{"compound": "SrCoAsO6", "space_group": "P312", "system": "(11-20) surface, 9.7 Å film", "method": "r2SCAN+rVV10", "surface energy [J m-2]": 0.92}
{"compound": "Mn2NiO8", "system": "2D form", "method": "PBEsol+U", "largest local spin magnetic moment μ_spin [μB]": 1.567}